With r2SCAN, we obtain for the 18 non-hydroxyl O atoms (those within 4 Å of the defect) at an O vacancy holding two H (charge +2; as one H on metal and a hydroxyl; the missing O was bonded to 1 Ga and 3 Zn; nearest metals Ga at 1.7 Å, Zn at 2.0 Å, Zn at 2.1 Å, Zn at 2.4 Å and Ga at 3.3 Å) in amorphous indium gallium zinc oxide with an atomic ratio of In:Ga:Zn = 1:3:6 (remark: not checked against measurements; a learned potential made the glass; includes a lasting rearrangement of the glass; without the cell's charged background, about 0.2 eV higher per unit of positive charge) an average initial-state O 1s BE shift vs. the same atoms in the defect-free cell of 0.20 eV.

Calculations on solid Ga2(C10H22N2O2)(iPr)4 (C10H22N2O2 has SMILES CC(C)(C)N([O-])CCN([O-])C(C)(C)C) (molecular crystal, space group P21/c, Z = 4 in the primitive cell) with rev-vdW-DF2 yield a volumetric mass density of 1.310 g/cc and a unique-axis length of 9.391 Å.

With r2SCAN+rVV10, we obtain for monoclinic (P21/c) ZrO2 where Ta occupies 12.5% of the cation sites and N occupies 6.25% of the anion sites (fully relaxed, single Zr28Ta4O60N4 SQS) (remark: not checked against measurements) a Hill bulk modulus, BH of 198 GPa and a modulus of rigidity (Hill average) of 96 GPa.

With HISS, we obtain for O vacancy in the vicinity of the a-SiO2/a-HfO2 interface (2.7 Å into the amorphous HfO2 from interface 1, total charge 0, reaction: the O vacancy + H2 → 2 H on its cations) (remark: one path at one site in one model; an end point may not be fully relaxed; more than one step, with one saddle converged; not checked against measurements) a forward activation energy of 0.22 eV.